First-principles data

Calculations on the reaction HfCp(NMe2)3 → C11H22HfN3* + H* (by C-H scission; HfCp(NMe2)3 = (cyclopentadienyl)tris(dimethylamido)hafnium) at a full inhibitor layer of (dimethylamino)dimethyl(octyl)silane (bound by SiMe2(nOct)(NMe2) → SiC11H26N* + CH3*; 1.3 per nm²) on bare W(110) (1.48 nm² cell, gas at 10 Pa) with transition-state theory on rev-vdW-DF2//r2SCAN+rVV10 (remark: not checked against measurements; an unconfirmed saddle; with estimated vibrations) yield an Arrhenius parameter Ea for the rate constant from the adsorbed state at 250 °C of 1.07 eV, a log10[k(250 °C)/s⁻¹] for the adsorbed precursor state reacting of -2.1, a log10 of the reverse rate constant in s⁻¹ at 250 °C of 8.4 and a log10 of the reactive sticking probability at 250 °C of -14.3.
Calculations on the reaction [C6H6N]* + Hf(MeCp)2Me2 → Me* + [C6H6N]Hf(MeCp)2Me (Hf(MeCp)2Me2 = dimethylbis(methylcyclopentadienyl)hafnium) at a full inhibitor layer of aniline (bound by aniline → C6H6N* + ½ H2; 5.4 per nm²), less one molecule per cell, on bare Cu(111) (1.48 nm² cell, gas at 10 Pa) with transition-state theory on rev-vdW-DF2//r2SCAN+rVV10 (remark: not checked against measurements; a higher saddle may lie on the way; a lower path may exist; a surface atom is drawn up, over an unknown barrier; an inhibitor lifts off the surface, over an unknown barrier; an unconfirmed saddle; with estimated vibrations) yield an Arrhenius parameter Ea for the rate constant from the adsorbed state at 250 °C of 2.06 eV, a log10[k(250 °C)/s⁻¹] for the adsorbed precursor state reacting of -7.7, a log10 of the reverse rate constant in s⁻¹ at 250 °C of 6.6 and a log10 of the reactive sticking probability at 250 °C of -21.3.
With transition-state theory on r2SCAN+rVV10, we obtain for the reaction Cl* + RuO4 → RuO4Cl* (bound by one of its O in the place of that Cl) on (101) face of α-cristobalite (SiO2) bearing 4.9 chlorine atoms per square nanometer (10 Pa gas pressure, 1.63 nm² cell) (remark: this method missed its lab check on sticking probabilities) an Arrhenius parameter Ea for the rate constant from the adsorbed state at 250 °C of 1.32 eV, a log10 of the pre-exponential factor for the reaction from the adsorbed state in s⁻¹ at 250 °C of 11.3, a log10[k(250 °C)/s⁻¹] for the adsorbed precursor state reacting of -1.4, a log10 of the reverse rate constant in s⁻¹ at 250 °C of 5.6 and a log10 of the forward rate per site in s⁻¹ at 250 °C, ignoring the reverse reaction of -9.5.
With transition-state theory on rev-vdW-DF2//r2SCAN+rVV10, we obtain for the reaction MoCl5 → MoCl4* + Cl* at a full inhibitor layer of acetylacetone (enol) (bound by Hacac + OH* → C5H7O2* + H2O; 3.3 per nm²), less one molecule per cell, on a-HfO2 with a surface OH coverage of 6.7 per nm² (10 Pa gas pressure, 1.19 nm² cell) (remark: not checked against measurements; from a constrained structure, not a true saddle; one patch of a glass that a learned potential made; the inhibitors move aside, over an unknown barrier; the top may be a constrained point on the way into the layer; with estimated vibrations) an Arrhenius parameter Ea for the rate constant from the adsorbed state at 400 °C of 0.40 eV, a log10[k(400 °C)/s⁻¹] for the adsorbed precursor state reacting of 9.0 and a log10 of the forward rate per site in s⁻¹ at 400 °C, ignoring the reverse reaction of 0.8.
With transition-state theory on rev-vdW-DF2//r2SCAN+rVV10, we obtain for the reaction F* + Hf(NMe2)4 → NMe2* + HfF(NMe2)3 (Hf(NMe2)4 = tetrakis(dimethylamido)hafnium) on TiN(111) fully covered by F atoms sitting where the next N layer would be (10 Pa gas pressure, 0.93 nm² cell) (remark: this method missed its lab check on sticking probabilities; crowded by its periodic images; the saddle may be that of another motion) an Arrhenius parameter Ea for the rate constant from the adsorbed state at 250 °C of 1.80 eV, a log10[k(250 °C)/s⁻¹] for the adsorbed precursor state reacting of -6.7 and a log10 of the reactive sticking probability at 250 °C of -22.3.
With transition-state theory on r2SCAN+rVV10, we obtain for the reaction Mo(cht)(CO)3 → Mo(cht)(CO)2* + CO (Mo(cht)(CO)3 = tricarbonyl(cycloheptatriene)molybdenum) on hydroxylated monoclinic ZrO2 (-111) surface with a bridging OH density of 4.5 nm⁻² (10 Pa gas pressure, 1.33 nm² cell) (remark: this method missed its lab check on sticking probabilities; a lower, reacted state exists; includes a rearrangement of the surface; the saddle may be that of another motion; with estimated vibrations) an Arrhenius parameter Ea for the rate constant from the adsorbed state at 250 °C of 1.92 eV, a log10 of the pre-exponential factor for the reaction from the adsorbed state in s⁻¹ at 250 °C of 12.7 and a log10[k(250 °C)/s⁻¹] for the adsorbed precursor state reacting of -5.8.
Calculations on the reaction HfCp2Me2 → C12H15Hf* + H* (by C-H scission; HfCp2Me2 = bis(cyclopentadienyl)dimethylhafnium) at a full inhibitor layer of 3-hexyne (bound by hexyne → C6H9* + ½ H2; 3.2 per nm²) on bare Ru(0001) (1.57 nm² cell, gas at 10 Pa) with transition-state theory on optB88-vdW//r2SCAN+rVV10 (remark: not checked against measurements; the inhibitors move aside, over an unknown barrier; with estimated vibrations) yield an Arrhenius parameter Ea for the rate constant from the adsorbed state at 250 °C of 2.64 eV, a log10[k(250 °C)/s⁻¹] for the adsorbed precursor state reacting of -14.9, a log10 of the reverse rate constant in s⁻¹ at 250 °C of 3.8 and a log10 of the reactive sticking probability at 250 °C of -25.9.